DFT results

Sr2CuAg3Te4 in C222
functional: WC
calculated E_g: 0.50 eV

Fr2CuAgO4 in Amm2, +3% uniaxial strain along [100]
functional: r²SCAN
calculated minimum direct band gap: 1.482 eV

scandium zirconium aluminum nitride (Sc2ZrAlN) in P4/mmm, tetragonal
functional: MACE-MPA-0 (machine-learned potential)
Voigt–Reuss–Hill shear modulus: 78.83 GPa
modulus of elasticity (Hill average): 191.1 GPa
elastic stiffness coefficient c11: 197.2 GPa
elastic stiffness coefficient c12: 66.35 GPa
elastic stiffness coefficient c13: 62.31 GPa
elastic stiffness coefficient c33: 220.0 GPa

Mg3ZnSi2O8 in P-3m1, trigonal
functional: r²SCAN
remark: doubtful
hole effective mass (harmonic mean over directions): 1.963 m0